Simulation summary

the gas-phase reaction HfCpCl3 + Si(OH)2(OSiH3)2 → Hf(OSi(OH)(OSiH3)2)CpCl2 + HCl, second reactant: a molecular model of a geminal silanol; surface modeled: silica by transition-state theory with Eckart tunneling on ωB97M-V//ωB97X-D3(BJ) (remark: not checked against measurements; overstated, as the saddle lies below the reactants) → common logarithm of the limiting high-pressure reaction probability per collision at 100 °C -7.3, common logarithm of the limiting high-pressure reaction probability per collision at 200 °C -7.6, common logarithm of the limiting high-pressure reaction probability per collision at 300 °C -7.7, common logarithm of the limiting high-pressure reaction probability per collision at 400 °C -7.7
Ni(CO)4_ad on the NiAl(110) facet terminated by both Al and Ni and already bearing C2H5 at a surface density of 4.3 nm⁻², lateral cell area: 0.94 nm² by rev-vdW-DF2 → adsorbate net charge from Bader charge analysis -0.03 e, ΔWF on adsorption -0.32 eV, highest harmonic wavenumber of the adsorbate 2098 cm⁻¹
amorphous InGaZnO4, O atom (bonded to 2 In, 1 Ga and 1 Zn at 1.94 to 2.31 Å), melt-quench model no. 1, without defects by r2SCAN (remark: such values missed their lab check; a learned potential made the glass) → ¹⁷O NMR quadrupolar coupling parameter C_Q 1.66 MHz, electric field gradient asymmetry parameter 0.51
monoclinic hafnium oxide, Se-for-O substitution, O site with Hf coordination number 4 and average bond distance 2.20 Å, supercell moment 0 μB for charge +4, 1 μB for charge +3, metastable atomic arrangement for charge +3 by HSE06 + one-dimensional multiphonon theory (remark: it has rearranged away from the named sites; one charge is never the lowest (negative U); from an extrapolated curve; other routes probably dominate; such values missed their lab check badly, and real capture can be far faster) → σ_n (direct multiphonon, 300 K, q = +4) 4.6e-16 cm², σ_n (direct multiphonon, 150 K, q = +4) 3e-16 cm², σ_n (direct multiphonon, 450 K, q = +4) 9.1e-16 cm², direct multiphonon rate coefficient for electron capture at T = 300 K into the defect with initial charge q = +4 4.3e-09 cm³/s, E_σ for electron capture near 300 K, initial charge state q = +4 0.04 eV
monoclinic Hf0.5Zr0.5O2 (P21/c) alloyed with Lu and Nb at 12.5% and 12.5% of the metal sites, respectively, stress-free, Hf12Zr12Lu4Nb4O64 SQS supercell, one configuration by PBEsol → mean static relative permittivity at constant strain 20.8, smallest principal value of ε_r^S (static) 16.7, intermediate principal value of the clamped static dielectric tensor 21.7, largest eigenvalue of the static dielectric tensor at fixed strain 24.0
reaction C6H6* → cyclo[CCHCHCHCHCH]* + H* on Si-terminated C54-TiSi2(111) precovered with 18.4 Si per nm², lateral cell area: 1.36 nm² by optB88-vdW//rev-vdW-DF2 (remark: not checked against measurements; the surface itself rearranges; the layer rearranges into a lower form than its reference; an adsorbed state may be short-lived; the layer is metastable) → ΔE of reaction with adsorbates at infinite separation -1.89 eV
electron-impact ion-pair formation from gas-phase InFI2 giving InI2⁺ and F⁻ by B2GP-PLYP-D3(BJ)//ωB97X-D3(BJ) (remark: not checked against measurements) → 0 K thermochemical limit for the reaction 8.35 eV
gas-phase dissociative ionization e⁻ + BH2(OtBu) → BH(OtBu)⁺ + H + 2 e⁻ by CCSD(T)//ωB97X-D3(BJ) (remark: not checked against measurements) → 0 K thermochemical limit for the reaction 10.17 eV
amorphous In-Ga mixed oxide with a molar In-to-Ga ratio of 3:1, O atom (bonded to 2 In and 1 Ga; to 3 In and 1 Ga without the defect; 2.47 Å from the defect) at an O vacancy (charge +2; the missing O was bonded to 3 In and 1 Ga; nearest metals In at 2.2 Å, Ga at 2.3 Å, In at 2.3 Å, In at 2.8 Å and Ga at 3.1 Å) by LAK on r²SCAN geometries (remark: such values missed their lab check; a learned potential made the glass) → ¹⁷O NMR quadrupolar coupling parameter C_Q 5.07 MHz
amorphous In-Ga-Zn oxide (In:Ga:Zn = 2:1:1), O atom (bonded to 2 In, 1 Ga and 1 Zn at 1.87 to 2.54 Å), defect-free, quenched sample 3 by r2SCAN (remark: such values missed their lab check; a learned potential made the glass) → ¹⁷O NMR quadrupolar coupling parameter C_Q 3.41 MHz, electric field gradient asymmetry parameter 0.71
dissociation of NCO into CN and O in the gas phase, parent molecule: the neutral radical of the isocyanato ligand by B2GP-PLYP-D3(BJ)//ωB97X-D3(BJ) (remark: not checked against measurements) → D_0 5.90 eV
diamond cubic silicon, S–Cl defect pair (S_{Si}–Cl_{i}), charge 0, spin 1/2, about Cs symmetry, nucleus: Si with 4 Si at 2.34 to 2.36 Å, 3.44 Å from the atom with the most spin, mean of 2 alike by PBEsol on HSE06 geometries → Voronoi atomic spin population ρ 0.020 electrons
dissociative electron capture by gaseous RuOCl to give RuO⁻ and atomic chlorine by PBE0-D3(BJ)//ωB97X-D3(BJ) (remark: not checked against measurements; a ground state's spin is unsure) → 0 K thermochemical limit for the reaction 2.43 eV
F at the Mo(110)/Ru(0001) coincidence interface, most stable site, 1 solute atom per 1.05 nm² of interface area, commensurate at 15:16 surface cells, rotation 24.7°, ε(Ru) = 3% and 0.9% by r2SCAN (remark: an idealized interface, with no sites tried inside the Ru) → distance between the fluorine solute and its closest molybdenum neighbor 2.16 Å, distance between the fluorine solute and its closest ruthenium neighbor 2.73 Å, Bader charge of solute F -0.78 e, Voronoi volume of the F solute 14.8 Å3
the gas-phase addition MoO2F2 + BCl3 → MoO(BCl2O)ClF2 by transition-state theory with Eckart tunneling on r²SCAN-D4//ωB97X-D3(BJ) (remark: not checked against measurements; a lower saddle may exist; may be far slower at low pressure) → log10 rate constant (cm3 molecule-1 s-1, 100 °C, high-P limit) -16.2, log10 rate constant (cm3 molecule-1 s-1, 200 °C, high-P limit) -15.8, log10 rate constant (cm3 molecule-1 s-1, 300 °C, high-P limit) -15.5, log10 rate constant (cm3 molecule-1 s-1, 400 °C, high-P limit) -15.3
bare (0001) face of ruthenium, reaction [C4H9S]* + HfCp(OMe)3 → OMe* + [C4H9S]Hf(C5H5)(OMe)2 (HfCp(OMe)3 = (cyclopentadienyl)trimethoxohafnium) at a full inhibitor layer of butanethiol (bound by BuSH → C4H9S* + ½ H2; 5.7 per nm²), cell footprint 1.57 nm², gas pressure set to 10 Pa by transition-state theory on r²SCAN+rVV10 (remark: not checked against measurements; from a constrained structure, not a true saddle; with estimated vibrations) → log10(A / s⁻¹) for the reaction from the adsorbed state at 250 °C 8.4, decadic logarithm of the rate coefficient in s⁻¹ for reaction out of the adsorbed state at 250 °C -50.8
V (vanadium) [Im-3m], interstitial H, P_H2 = 1 bar, solid solution only, compounds not considered by r2SCAN (remark: run without spin, though r2SCAN would give the crystal moments; beyond the dilute limit, so only a formal value) → log₁₀ solubility of H (H/host atomic ratio) at 100 °C 2.6, log₁₀ solubility of H (H/host atomic ratio) at 400 °C 0.2, log₁₀ solubility of H (H/host atomic ratio) at 800 °C -1.0
C2_ads → 2 C_ads on RuAl(100) (Al-term.) by optB88-vdW//rev-vdW-DF2 (remark: the same calculation in rev-vdW-DF2 missed its lab check) → activation energy (E_a) relative to the adsorbed reactant state 2.32 eV
dissociation of adsorbed HCN into adsorbed CN and H on the Al/Sc-terminated Al3Sc(111) surface by harmonic transition-state theory on RPBE//rev-vdW-DF2 (remark: the surface itself rearranges) → log10 of the reverse reaction rate per site in s⁻¹ at unit coverages and 300 °C 5.7
gaseous TiF3(NCMe), name: (acetonitrile)trifluorotitanium by ωB97M-V//ωB97X-D3(BJ) (remark: not checked against measurements) → IE_ad 6.97 eV
atomic O adsorbed on bare monoclinic WO3(001), coverage 0.92 per nm² by RPBE-D3//r²SCAN+rVV10 (remark: not checked against measurements) → E_ad (negative values indicate attraction to the surface) -1.66 eV, adsorption energy with respect to 1/2 O2(g) 1.23 eV
isolated neutral Zn–Ba atom pair, for the lowest-energy unrestricted determinant found by scalar-relativistic MP2 (remark: unlike r2SCAN's) → net number of unpaired electrons at 2.8 Å 0.00, net number of unpaired electrons at 3 Å 0.00, net number of unpaired electrons at 3.25 Å 0.00
amorphous Ga-Zn mixed oxide with a molar Ga-to-Zn ratio of 1:5, O atom (bonded to 4 Zn; 2.79 Å from the defect) at an O vacancy holding two H (charge 0; as two H on metals; the missing O was bonded to 2 Ga and 1 Zn; nearest metals Ga at 1.7 Å, Zn at 1.9 Å, Ga at 2.9 Å, Zn at 3.4 Å and Zn at 3.6 Å) by LAK on r²SCAN geometries (remark: such values missed their lab check; a learned potential made the glass; includes a lasting rearrangement of the glass) → ¹⁷O NMR quadrupolar coupling parameter C_Q -1.41 MHz
Lu-doped layered hexagonal AlN (33.3% of cation sites, layers held flat), in-plane cell vectors of the wurtzite phase's (0001) plane scaled by -1% biaxial strain, one special quasi-random Al32Lu16N48 cell by LDA (remark: not checked against measurements) → energy difference from the wurtzite film, E − E_film(wurtzite) 353.6 meV per formula unit
Si–O bond cleavage in Si(OH)3-OSiH3 (SiO2 cluster model) by acetic acid in aqueous solution, associative pathway, 3 additional explicit waters, etchant concentration 1 mol/L by ωB97M-V/C-PCM//B3LYP-D4 (remark: this method missed its lab check) → ΔG‡ at 25 °C (maximum rise in G from the reactants or any prior minimum) 88.0 kJ mol⁻¹, log10(k_Eyring/s⁻¹) per bond at 25 °C with 1 mol/L etchant -2.6
CH3N(CH3)CH2C(CH3)O* ⟶ CH3N(CH3)CHC(CH3)O* + H* at the Ni-terminated (100) facet of δ-phase Ni2Si (lattice constants b < a < c) by optB88-vdW//rev-vdW-DF2 (remark: not checked against measurements) → ΔE of reaction with adsorbates at infinite separation 0.04 eV
beta-gallium oxide, W-for-Ga substitution, 4i Wyckoff site, 6 O neighbours, mean distance 2.00 Å by DD-RSH-CAM → r_min(W–O), charge state q = +3 1.83 Å, tungsten displacement from the lattice site in the +3 charge state 0.05 Å, r_min(W–O), charge state q = +2 1.90 Å, tungsten displacement from the lattice site in the +2 charge state 0.01 Å, r_min(W–O), charge state q = +1 1.95 Å, tungsten displacement from the lattice site in the +1 charge state 0.03 Å
second transition state in the aqueous cleavage of the Si-O bond of SiF3-OSi(NH2)3 (a cluster model of silicon oxynitride) by OH⁻, 3 further explicit waters, etchant at 1 mol/L, associative path; at this point: 2 H transfers by B3LYP-D4/C-PCM → Si–O(leaving group) distance 1.628 Å, magnitude of the imaginary frequency ν‡ 512 cm⁻¹
decomposition of adsorbed CH3C to adsorbed CH3 and adsorbed atomic carbon on the Co(0001) surface by rev-vdW-DF2 (remark: not checked against measurements) → ΔE of reaction with adsorbates at infinite separation 0.72 eV
one extra Ru atom in amorphous SiC:H containing 42% H, averaged over the lowest-energy site in each cell by r²SCAN+rVV10 on r²SCAN geometries (remark: not checked against measurements; the glass is a bond-switching model; inside a band) → (+2/+1) double donor level above the valence band -0.12 eV
gas-phase dissociative ionization e⁻ + SiMe3(NEtMe) → SiMe3 + NEtMe⁺ (rearranged) + 2 e⁻ by ωB97M-V//ωB97X-D3(BJ) (remark: not checked against measurements) → 0 K thermochemical limit for the reaction 9.30 eV
H2 adsorbed on Rh(111) with an I precoverage of 6.0 nm⁻², lateral cell area: 1.01 nm² by optB88-vdW//rev-vdW-DF2 (remark: the same calculation in rev-vdW-DF2 missed its lab check on clean surfaces; it may split as it lands) → change in adsorbate binding energy from the clean surface (positive = weakened, negative = strengthened) 0.18 eV